First-principles data

| compound | theory | remark | result | experiment |
|---|---|---|---|---|
| face-centered cubic Pt (111)/orthorhombic AlInN<sub>2</sub> (010) [wurtzite (10-10)] | r2SCAN+rVV10 | this method failed a lab check: work of separation | interfacial work of separation 2.77 J m⁻² | - |
| tetragonal AgInSe<sub>2</sub> (110) with a tetragonal LaCuOSe (100) overlayer | r2SCAN+rVV10 with HSE06 band edges | - | valence-band edge of LaCuOSe above that of AgInSe<sub>2</sub> 0.256 eV; conduction-band edge of LaCuOSe above that of AgInSe<sub>2</sub> 2.00 eV | - |
| Mo0.75W0.25Te2 on WS2 | HSE06 with r2SCAN's spin-orbit shift | - | theoretical band gap of WS<sub>2</sub> 2.04 eV; theoretical band gap of Mo<sub>0.75</sub>W<sub>0.25</sub>Te<sub>2</sub> 1.33 eV | - |
| film of Sb (0001) on MgO (001) | r2SCAN+rVV10 with HSE06 band edges | - | Φ<sub>Bn</sub> 4.48 eV | - |
| body-centered cubic Li (110)/cubic RuAl (110) | r2SCAN+rVV10 | - | interfacial work of separation 2.37 J m⁻²; minimum interfacial distance 2.65 Å; contact potential -1.51 eV | - |
| rhombohedral PtTe (0001)/hexagonal close-packed Os (0001) | r2SCAN+rVV10 | - | interfacial work of separation 2.09 J m⁻²; minimum interfacial distance 2.60 Å; contact potential -0.620 eV | - |
| film of Cr (110) on N-terminated tungsten carbide-structured TaN (10−12) | r2SCAN+rVV10 | - | interfacial work of separation 3.33 J m⁻²; work of adhesion W<sub>ad</sub> (at most 2γ_metal) 3.33 J m⁻²; angle of contact 86.4 deg; equilibrium interfacial distance d<sub>0</sub> 1.34 Å | - |
| tetragonal NbAs (103)/cubic Mg<sub>2</sub>Ge (111) | r2SCAN+rVV10 | - | minimum interfacial distance 2.51 Å; interface dipole barrier 1.76 eV | - |
| Sr<sub>0.5</sub>Pb<sub>0.5</sub>Zr<sub>0.25</sub>Ti<sub>0.75</sub>O<sub>3</sub>/KNbO<sub>3</sub> heterojunction on a (001) Sr<sub>0.5</sub>Pb<sub>0.5</sub>Zr<sub>0.25</sub>Ti<sub>0.75</sub>O<sub>3</sub> substrate | a dielectric-dependent hybrid + SOC | - | valence-band edge of Sr<sub>0.5</sub>Pb<sub>0.5</sub>Zr<sub>0.25</sub>Ti<sub>0.75</sub>O<sub>3</sub> above that of KNbO<sub>3</sub> 0.767 eV; theoretical band gap of Sr<sub>0.5</sub>Pb<sub>0.5</sub>Zr<sub>0.25</sub>Ti<sub>0.75</sub>O<sub>3</sub> 2.71 eV; theoretical band gap of KNbO<sub>3</sub> 2.92 eV | - |
| NaCl-type PaAs (100)/B3 BeTe (100) | r2SCAN+rVV10 with HSE06 band edges | this method failed a lab check: a barrier's change between two metals on one substrate | Φ<sub>Bn</sub> 1.46 eV; Φ<sub>Bp</sub> 0.924 eV | - |
| Im-3m W(110) on Pnma CaSnO3(100) | r2SCAN+rVV10 | this method failed a lab check: work of separation | interfacial work of separation 3.04 J m⁻² | - |
| P63mc GaN(11-20) on I41/amd TiO2(112) | r2SCAN+rVV10 | - | interfacial work of separation 1.98 J m⁻²; minimum interfacial distance 1.85 Å; interface dipole barrier -0.856 eV | - |
| cubic Laves phase YRh<sub>2</sub> (100)/orthorhombic Ca<sub>3</sub>VN<sub>3</sub> (100) | r2SCAN+rVV10 with HSE06 band edges | this method failed a lab check: a barrier's change between two metals on one substrate | Φ<sub>Bn</sub> 0.659 eV; Φ<sub>Bp</sub> 1.25 eV | - |
| cubic GaAs (111)B with a trigonal Ge<sub>2</sub>As<sub>2</sub>Te<sub>5</sub> (0001) overlayer | r2SCAN+rVV10 with HSE06 band edges | - | valence-band edge of Ge<sub>2</sub>As<sub>2</sub>Te<sub>5</sub> above that of GaAs -0.364 eV; conduction-band edge of Ge<sub>2</sub>As<sub>2</sub>Te<sub>5</sub> above that of GaAs -1.22 eV | - |
| film of Ni (111) on Sc<sub>2</sub>O<sub>3</sub> (110) | r2SCAN+rVV10 | - | equilibrium interfacial distance d<sub>0</sub> 1.74 Å | - |
| P63/mmc Zr(0001) on Fd-3m C(110), fit 4 | r2SCAN+rVV10 with HSE06 band edges | this method failed a lab check: a barrier's change between two metals on one substrate | Φ<sub>Bn</sub> 4.43 eV; Φ<sub>Bp</sub> 0.875 eV | Zr on C (diamond): Schottky barrier for holes 0.9 eV (single crystal, (100) face, oxygen-terminated surface, UPS) |